DFT results

NbRe₂S₃Se₃ (P3m1); HSE06+D3(BJ); average DOS within approximately ±0.2 eV of the Fermi level 0.471 states/eV per atom
CoMgIn₃ (Pm3̄m); r2SCAN meta-GGA; average DOS within approximately ±0.2 eV of the Fermi level 0.491 states/eV per atom